Task: estimate the scalar-relativistic Hartree-Fock result for the Nb + Ta system (two neutral atoms in free space) (lowest state found, impact parameter b = 0, vs. Ecm) (remark: not checked against measurements; lacks spin-orbit coupling, which matters here).
Answer: closest-approach distance at 3 eV 1.895 Å, closest-approach distance at 10 eV 1.633 Å, closest-approach distance at 30 eV 1.412 Å and closest-approach distance at 100 eV 1.161 Å

Task: estimate the scalar-relativistic LDA result for the Kr + Au system (two neutral atoms in free space) (lowest state found, impact parameter b = 0, vs. Ecm) (remark: not checked against measurements).
Answer: closest-approach distance at 1 eV 2.130 Å, closest-approach distance at 3 eV 1.947 Å, closest-approach distance at 10 eV 1.705 Å, closest-approach distance at 30 eV 1.463 Å, closest-approach distance at 100 eV 1.188 Å and closest-approach distance at 300 eV 0.950 Å

Task: estimate the scalar-relativistic CCSD(T) result for the Si + Rh system (two neutral atoms in free space) (lowest state found, impact parameter b = 0, vs. Ecm) (remark: not checked against measurements).
Answer: closest-approach distance at 1 eV 1.577 Å, closest-approach distance at 3 eV 1.522 Å, closest-approach distance at 10 eV 1.397 Å, closest-approach distance at 30 eV 1.222 Å, closest-approach distance at 100 eV 0.993 Å and closest-approach distance at 300 eV 0.765 Å

Task: estimate the scalar-relativistic MP2 result for the Rh + Au system (two neutral atoms in free space) (lowest state found, impact parameter b = 0, vs. Ecm) (remark: not checked against measurements).
Answer: closest-approach distance at 1 eV 1.958 Å, closest-approach distance at 3 eV 1.867 Å, closest-approach distance at 10 eV 1.690 Å, closest-approach distance at 30 eV 1.480 Å and closest-approach distance at 100 eV 1.218 Å

Q: What does scalar-relativistic PBE0 give for the Be + Co system (two neutral atoms in free space) (lowest state found, impact parameter b = 0, vs. Ecm) (remark: not checked against measurements)?
A: The closest-approach distance at 1000 eV is 0.2896 Å and the closest-approach distance at 3000 eV is 0.1749 Å.

Q: What does scalar-relativistic Hartree-Fock give for the Sb + Au system (two neutral atoms in free space) (lowest state found, impact parameter b = 0, vs. Ecm) (remark: not checked against measurements)?
A: The closest-approach distance at 1 eV is 2.144 Å, the closest-approach distance at 3 eV is 2.009 Å, the closest-approach distance at 10 eV is 1.793 Å, the closest-approach distance at 30 eV is 1.558 Å, the closest-approach distance at 100 eV is 1.284 Å and the closest-approach distance at 300 eV is 1.027 Å.

Q: What does scalar-relativistic PBE0 give for the As + Ta system (two neutral atoms in free space) (lowest state found, impact parameter b = 0, vs. Ecm) (remark: not checked against measurements; lacks spin-orbit coupling, which matters here)?
A: The closest-approach distance at 1 eV is 1.799 Å, the closest-approach distance at 3 eV is 1.737 Å, the closest-approach distance at 10 eV is 1.604 Å, the closest-approach distance at 30 eV is 1.401 Å and the closest-approach distance at 100 eV is 1.135 Å.

Task: estimate the scalar-relativistic MP2 result for the Ar + Sc system (two neutral atoms in free space) (lowest state found, impact parameter b = 0, vs. Ecm) (remark: not checked against measurements).
Answer: closest-approach distance at 1000 eV 0.471 Å and closest-approach distance at 3000 eV 0.3068 Å

Q: What does scalar-relativistic PBE0 give for the S + Te system (two neutral atoms in free space) (lowest state found, impact parameter b = 0, vs. Ecm) (remark: not checked against measurements)?
A: The closest-approach distance at 1000 eV is 0.580 Å.

Task: estimate the scalar-relativistic r²SCAN result for the Si + Ge system (two neutral atoms in free space) (lowest state found, impact parameter b = 0, vs. Ecm) (remark: not checked against measurements).
Answer: closest-approach distance at 1000 eV 0.4795 Å and closest-approach distance at 3000 eV 0.3184 Å

Task: estimate the scalar-relativistic Hartree-Fock result for an isolated pair of neutral Tc and Os atoms (lowest electronic state found, head-on collision, by centre-of-mass energy) (remark: not checked against measurements).
Answer: closest-approach distance at 300 eV 0.951 Å, closest-approach distance at 1000 eV 0.723 Å and closest-approach distance at 3000 eV 0.531 Å

Task: estimate the scalar-relativistic PBE0 result for the S + Pd system (two neutral atoms in free space) (lowest state found, impact parameter b = 0, vs. Ecm) (remark: not checked against measurements).
Answer: closest-approach distance at 1000 eV 0.551 Å and closest-approach distance at 3000 eV 0.3769 Å